Crystal & Space group & Case & Theory & Remark & Migration barrier at a hydrostatic volumetric strain of -1.5% [eV] & Migration barrier at a hydrostatic volumetric strain of +1.5% [eV] & Migration barrier Em (ε_biaxial = -2%, (001) plane) [eV] & Migration barrier Em (ε_biaxial = +2%, (001) plane) [eV] & Lowest migration barrier over all orientations with uniaxial stress along [100] giving -1% strain [eV] & Lowest migration barrier over all orientations with uniaxial stress along [100] giving +1% strain [eV] \\
\hline
4H-SiC & P63mc & Ru migration by the interstitial mechanism, path: the lowest for long-range travel within one plane, charge +2 & r2SCAN & a rival form or path lies close; not checked against measurements & 3.434 & 3.190 & 3.421 & 3.073 & 3.298 & 3.241 \\